monoclinic Rh$_{4}$NiZn (010) (C2/m), 11.8-Å-thick slab / r2SCAN / work function: 4.3 eV
monoclinic V$_{8}$Mo$_{3}$ (100) (C2/m), 10.7-Å-thick slab / r2SCAN / work function: 3.6 eV